Simulation summary

1. m-hafnium oxide, pair made of substitutional lanthanum on the hafnium site and substitutional lutetium on the hafnium site, charge -1, spin 1/2, about C1 symmetry, nucleus: Hf with 7 O at 2.04 to 2.22 Å, 3.03 Å from the atom with the most spin: HSE06 (remark: this charge is never the stable one) net unpaired spin inside the atomic Voronoi polyhedron -0.005 electrons, N_d↑ − N_d↓ in the atom's PAW sphere -0.004 electrons
2. β-silicon nitride (space group P6₃/m, no. 176), pair made of silicon on the nitrogen site and substitutional titanium on the silicon site, charge +3, spin 1, on the N site with 3 Si at a mean 1.74 Å, about Cs symmetry, nucleus: Si with 4 N at 1.72 to 1.80 Å, 3.67 Å from the atom with the most spin, mean of 2 alike: HSE06 net unpaired spin inside the atomic Voronoi polyhedron 0.001 electrons, atomic s spin population ρ_s (PAW sphere) 0.001 electrons, p-orbital spin population in the atom's PAW sphere 0.001 electrons
3. HfSiO4 (space group I41/amd), Sn on Hf's site, charge -1, spin 1/2, about D2d symmetry, nucleus: Hf with 8 O at 2.08 to 2.32 Å, 3.61 Å from the atom with the most spin, mean of 4 alike: HSE06 (remark: this charge is never the stable one) net unpaired spin inside the atomic Voronoi polyhedron 0.002 electrons, N_d↑ − N_d↓ in the atom's PAW sphere 0.002 electrons
4. zinc blende SiGe, substitutional rhenium on the silicon site, an ordered alloy, charge 0, spin 1/2, about D2d symmetry, nucleus: Ge with 4 Si at 2.40 Å, 6.05 Å from the atom with the most spin, mean of 4 alike: r2SCAN on HSE06 geometries net unpaired spin inside the atomic Voronoi polyhedron -0.003 electrons
5. 4H-SiC (space group P63mc), C on Si's site next to Cl on C's site, 4H polytype, charge 0, spin 1/2, on the hexagonal site of C and the quasi-cubic site of Si, about Cs symmetry, nucleus: C with 4 Si at 1.83 to 1.89 Å, 1.83 Å from the atom with the most spin: r2SCAN on HSE06 geometries net unpaired spin inside the atomic Voronoi polyhedron 0.028 electrons
6. HfZrO4 (space group Pc), W on Hf's site, polar orthorhombic phase, Hf and Zr in alternate (001) planes, charge -2, spin 1, about C1 symmetry, nucleus: Zr with 7 O at 2.06 to 2.33 Å and 1 W at 2.87 Å, 2.87 Å from the atom with the most spin: PBEsol on HSE06 geometries (remark: this charge is never the stable one) net unpaired spin inside the atomic Voronoi polyhedron -0.038 electrons
7. beta-gallium oxide (space group C2/m, no. 12), pair made of substitutional iron on the gallium site and substitutional magnesium on the gallium site, charge +1, spin 3/2, on the Ga site with 6 O at a mean 2.00 Å and the Ga site with 6 O at a mean 2.00 Å, about C1 symmetry, nucleus: Fe with 6 O at 1.75 to 1.98 Å, part of the defect and with the most spin: DD-PBE0 on HSE06 geometries (remark: the ground state is unsure) net unpaired spin inside the atomic Voronoi polyhedron 2.892 electrons
8. c-silicon, pair made of a substitutional aluminum dopant and a substitutional gold dopant, charge 0, spin 1, about C3v symmetry, nucleus: Au with 3 Si at 2.42 Å and 1 Al at 2.56 Å, part of the defect and with the most spin: r2SCAN on HSE06 geometries (remark: the ground state is unsure) net unpaired spin inside the atomic Voronoi polyhedron 0.287 electrons
9. hexagonal lanthanum oxide, pair made of substitutional aluminum on the lanthanum site and substitutional yttrium on the lanthanum site, charge +1, spin 1/2, about C1 symmetry, nucleus: La with 7 O at 2.37 to 2.87 Å, 2.58 Å from the atom with the most spin: PBEsol on HSE06 geometries (remark: a lower, rearranged state exists) net unpaired spin inside the atomic Voronoi polyhedron -0.005 electrons
10. cassiterite (tin dioxide), substitutional calcium on the tin site, charge -1, spin 1/2, about Cs symmetry, nucleus: Sn with 6 O at 1.99 to 2.08 Å, 4.77 Å from the atom with the most spin: r2SCAN on HSE06 geometries net unpaired spin inside the atomic Voronoi polyhedron -0.001 electrons
11. anatase titanium dioxide, substitutional nickel on the titanium site, charge -2, spin 1, about D2d symmetry, nucleus: Ni with 6 O at 2.01 to 2.09 Å, part of the defect and with the most spin: r2SCAN on HSE06 geometries net unpaired spin inside the atomic Voronoi polyhedron 1.667 electrons
12. cubic Y2O3 (space group Ia-3), vacancy of Y next to interstitial H, charge -1, spin 1/2, on the Y site with 6 O at a mean 2.28 Å, about C1 symmetry, nucleus: Y with 6 O at 2.19 to 2.31 Å, 2.29 Å from the atom with the most spin: HSE06 (remark: this charge is never the stable one) net unpaired spin inside the atomic Voronoi polyhedron -0.010 electrons, atomic s spin population ρ_s (PAW sphere) -0.002 electrons, p-orbital spin population in the atom's PAW sphere -0.007 electrons, N_d↑ − N_d↓ in the atom's PAW sphere -0.012 electrons
13. wurtzite AlN (space group P63mc), Y on Al's site next to Y on Al's site, charge -1, spin 1/2, about Cs symmetry, nucleus: Y with 5 N at 2.15 to 3.03 Å, part of the defect and with the most spin, mean of 2 alike: DD-PBE0 on HSE06 geometries net unpaired spin inside the atomic Voronoi polyhedron 0.238 electrons
14. germanium-I, substitutional cadmium dopant, at the measured lattice, charge 0, spin 1, about C3v symmetry, nucleus: Cd with 4 Ge at 2.51 to 2.57 Å, part of the defect, 2.57 Å from the atom with the most spin: DD-PBE0 on HSE06 geometries (remark: probably depends on the cell's size; sensitive to the k-mesh) net unpaired spin inside the atomic Voronoi polyhedron 0.130 electrons
15. monoclinic ZrO2 (space group P21/c), Hf on Zr's site next to Ta on Zr's site, charge 0, spin 1/2, about C1 symmetry, nucleus: Zr with 7 O at 2.05 to 2.29 Å, 3.44 Å from the atom with the most spin: HSE06 net unpaired spin inside the atomic Voronoi polyhedron 0.012 electrons, atomic s spin population ρ_s (PAW sphere) 0.003 electrons, N_d↑ − N_d↓ in the atom's PAW sphere 0.009 electrons
16. antiferrodistortive strontium titanate, substitutional rhodium on the titanium site, charge +1, spin 1, about C1 symmetry, nucleus: Rh with 6 O at 1.86 to 1.99 Å, part of the defect and with the most spin: PBEsol on HSE06 geometries (remark: some of the distortion may be the host's own) net unpaired spin inside the atomic Voronoi polyhedron 0.965 electrons
17. alpha-alumina, pair made of substitutional hafnium on the aluminum site and substitutional nitrogen on the oxygen site, charge -1, spin 1/2, about C1 symmetry, nucleus: Hf with 1 N at 2.05 Å and 5 O at 2.06 to 2.21 Å, part of the defect and with the most spin: HSE06 net unpaired spin inside the atomic Voronoi polyhedron 0.636 electrons, atomic s spin population ρ_s (PAW sphere) 0.004 electrons, p-orbital spin population in the atom's PAW sphere 0.006 electrons, N_d↑ − N_d↓ in the atom's PAW sphere 0.601 electrons
18. bixbyite indium oxide, pair made of substitutional gallium on the indium site and substitutional molybdenum on the indium site, charge +1, spin 1, on the In site with 6 O at a mean 2.18 Å and the In site with 6 O at a mean 2.19 Å, about C1 symmetry, nucleus: O with 1 Mo at 2.00 Å, 1 Ga at 2.24 Å and 2 In at 2.24 to 2.27 Å, 2.0 Å from the atom with the most spin: r2SCAN on HSE06 geometries net unpaired spin inside the atomic Voronoi polyhedron 0.040 electrons
19. ZB gallium arsenide, substitutional chromium on the gallium site, charge 0, spin 3/2, about C3v symmetry, nucleus: Ga with 4 As at 2.45 to 2.47 Å, 3.99 Å from the atom with the most spin, mean of 6 alike: r2SCAN on HSE06 geometries net unpaired spin inside the atomic Voronoi polyhedron 0.004 electrons